- elemental rhodium in No. 225, cleavage through a sheet of Nb on Rh sites in the (111) plane, Nb coverage 4.0 atoms nm⁻² or 1 per 4 primitive 1×1 cells, no net cell charge, cleavage through a 2.19 Å interlayer gap: DFT-r2SCAN (remark: r2SCAN probably overstates the clean faces' magnetism) traction (at a rigid opening of 2.2 Å) 5.56 GPa
- Ni2Al3 in No. 164, cleavage on the (10-10) plane, Strukturbericht D5₁₃, cleavage between adjacent atomic layers 1.16 Å apart (Al termination vs. mixed Ni–Al termination): DFT-r2SCAN traction (at a rigid opening of 1.4 Å) 16.1 GPa, traction (at a rigid opening of 1.9 Å) 9.53 GPa, traction (at a rigid opening of 2.6 Å) 4.36 GPa, traction (at a rigid opening of 3.6 Å) 1.15 GPa
- diplatinum silicide in No. 139, cleavage on the (110) plane, cleaved between atomic layers 1.39 Å apart, one surface Pt-terminated and the other Si-terminated: DFT-r2SCAN traction (at a rigid opening of 1.05 Å) 20.4 GPa, traction (at a rigid opening of 1.4 Å) 13.6 GPa, traction (at a rigid opening of 1.9 Å) 7.55 GPa, traction (at a rigid opening of 2.6 Å) 3.60 GPa, traction (at a rigid opening of 3.6 Å) 1.04 GPa
- hafnium(IV) oxide in No. 14, cleavage through a sheet of interstitial H in the (-111) plane, baddeleyite-type, cell axes ordered a < b < c, β = 100°, H density 4.57 nm⁻² or 2 per primitive 2D cell, charge-neutral, split between atomic layers spaced 0.67 Å, O outermost on each side: DFT-r2SCAN traction (at a rigid opening of 2.2 Å) 2.98 GPa
- strontium difluoride in No. 225, cleavage on the (211) plane, cubic fluorite lattice, fracture between atomic layers initially separated by 1.18 Å, both terminating layers containing strontium and fluorine: DFT-r2SCAN traction (at a rigid opening of 0.15 Å) 6.28 GPa, traction (at a rigid opening of 0.3 Å) 9.75 GPa, traction (at a rigid opening of 0.45 Å) 11.4 GPa, traction (at a rigid opening of 0.6 Å) 11.9 GPa, traction (at a rigid opening of 0.68 Å) 12.0 GPa, traction (at a rigid opening of 0.8 Å) 11.8 GPa
- tantalum(III) nitride in No. 189, cleavage on the (0001) plane, ε phase, cleaved through an atomic plane whose atoms are split between the two halves, N-terminated on one side and Ta+N-terminated on the other: DFT-r2SCAN (remark: r2SCAN probably overstates the clean faces' magnetism; this cut was chosen for its relaxed work, and a flat one may break fewer bonds) traction (at a rigid opening of 0.15 Å) 35.8 GPa, traction (at a rigid opening of 0.3 Å) 55.6 GPa, traction (at a rigid opening of 0.45 Å) 63.7 GPa, traction (at a rigid opening of 0.53 Å) 64.7 GPa, traction (at a rigid opening of 0.6 Å) 63.7 GPa, traction (at a rigid opening of 0.8 Å) 54.6 GPa
- Pd2Al3 in P-3m1, cleavage on the (10-10) plane, D513 structure, cut between atomic planes 1.22 Å apart, with Al outermost on one side and Pd and Al on the other: DFT-r2SCAN traction (at a rigid opening of 0.15 Å) 10.9 GPa, traction (at a rigid opening of 0.3 Å) 16.9 GPa, traction (at a rigid opening of 0.45 Å) 19.8 GPa, traction (at a rigid opening of 0.6 Å) 20.5 GPa, traction (at a rigid opening of 0.8 Å) 19.4 GPa, traction (at a rigid opening of 1.05 Å) 16.8 GPa
- tungsten silicide in No. 139, cleavage on the (111) plane, C11b crystal, decohesion between two silicon planes initially 0.37 Å apart: DFT-r2SCAN traction (at a rigid opening of 0.15 Å) 22.0 GPa, traction (at a rigid opening of 0.3 Å) 34.2 GPa, traction (at a rigid opening of 0.45 Å) 39.9 GPa, traction (at a rigid opening of 0.6 Å) 41.3 GPa, traction (at a rigid opening of 0.8 Å) 38.9 GPa, traction (at a rigid opening of 1.05 Å) 32.6 GPa
- scandium in No. 194, cleavage on the (11-20) plane, split where the atomic layer spacing is 1.67 Å: DFT-r2SCAN (remark: a lower, probably false magnetic state was set aside) traction (at a rigid opening of 0.15 Å) 4.86 GPa, traction (at a rigid opening of 0.3 Å) 8.24 GPa, traction (at a rigid opening of 0.45 Å) 10.3 GPa, traction (at a rigid opening of 0.6 Å) 11.5 GPa, traction (at a rigid opening of 0.8 Å) 12.1 GPa, traction (at a rigid opening of 0.9 Å) 12.2 GPa
- elemental iron in No. 229, cleavage through a sheet of P on Fe sites in the (100) plane, P coverage 3.22 atoms nm⁻² or 1 per 4 primitive 1×1 cells, no net cell charge, cleavage through a 1.39 Å interlayer gap: DFT-PBEsol traction (at a rigid opening of 0.25 Å) 27.4 GPa, traction (at a rigid opening of 0.45 Å) 36.0 GPa, traction (at a rigid opening of 0.6 Å) 37.6 GPa, traction (at a rigid opening of 0.65 Å) 37.5 GPa, traction (at a rigid opening of 0.9 Å) 33.2 GPa, traction (at a rigid opening of 1.4 Å) 18.8 GPa
- PdSi in Pnma, cleavage on the (100) plane, MnP-type structure, axes b < a < c, cut between atomic planes 0.83 Å apart, with Si outermost on both sides: DFT-r2SCAN traction (at a rigid opening of 0.15 Å) 13.4 GPa, traction (at a rigid opening of 0.3 Å) 21.1 GPa, traction (at a rigid opening of 0.45 Å) 24.6 GPa, traction (at a rigid opening of 0.6 Å) 25.4 GPa, traction (at a rigid opening of 0.8 Å) 24.0 GPa, traction (at a rigid opening of 1.05 Å) 20.0 GPa
- iridium in No. 225, cleavage through a sheet of Nb on Ir sites in the (111) plane, Nb coverage 3.91 atoms nm⁻² or 1 per 4 primitive 1×1 cells, no net cell charge, cleavage through a 2.22 Å interlayer gap: DFT-r2SCAN traction (at a rigid opening of 0.25 Å) 36.7 GPa, traction (at a rigid opening of 0.45 Å) 42.8 GPa, traction (at a rigid opening of 0.65 Å) 39.8 GPa, traction (at a rigid opening of 0.9 Å) 31.9 GPa, traction (at a rigid opening of 1.4 Å) 16.5 GPa, traction (at a rigid opening of 2.2 Å) 4.66 GPa
- FeAl in Pm-3m, cleavage on the (111) plane, cut between atomic planes 0.82 Å apart, with Fe outermost on one side and Al on the other: DFT-r2SCAN (remark: a lower, probably false magnetic state was set aside) traction (at a rigid opening of 1.05 Å) 34.1 GPa, traction (at a rigid opening of 1.4 Å) 25.6 GPa, traction (at a rigid opening of 1.9 Å) 16.1 GPa, traction (at a rigid opening of 2.6 Å) 7.84 GPa, traction (at a rigid opening of 3.6 Å) 2.19 GPa
- copper in No. 225, cleavage through a sheet of Ag on Cu sites in the (111) plane, 18.09 Ag atoms/nm² (1 per primitive in-plane cell), charge-neutral supercell, cleaved between atomic layers 2.06 Å apart: DFT-r2SCAN traction (at a rigid opening of 0.25 Å) 12.3 GPa, traction (at a rigid opening of 0.45 Å) 14.4 GPa, traction (at a rigid opening of 0.49 Å) 14.4 GPa, traction (at a rigid opening of 0.65 Å) 13.9 GPa, traction (at a rigid opening of 0.9 Å) 11.7 GPa, traction (at a rigid opening of 1.4 Å) 7.30 GPa
- CuAu in No. 123, cleavage on the (111) plane, tetragonal L1_0, initial layer spacing d = 2.23 Å across the cleavage plane, two mixed Cu/Au-terminated surfaces: DFT-r2SCAN traction (at a rigid opening of 0.15 Å) 10.4 GPa, traction (at a rigid opening of 0.3 Å) 15.0 GPa, traction (at a rigid opening of 0.45 Å) 16.3 GPa, traction (at a rigid opening of 0.6 Å) 15.8 GPa, traction (at a rigid opening of 0.8 Å) 13.8 GPa, traction (at a rigid opening of 1.05 Å) 11.1 GPa
- copper dialuminide in No. 140, cleavage on the (101) plane, C16 crystal, decohesion between two aluminum planes initially 1.20 Å apart: DFT-r2SCAN traction (at a rigid opening of 1.05 Å) 12.7 GPa, traction (at a rigid opening of 1.4 Å) 8.86 GPa, traction (at a rigid opening of 1.9 Å) 4.80 GPa, traction (at a rigid opening of 2.6 Å) 2.08 GPa, traction (at a rigid opening of 3.6 Å) 0.62 GPa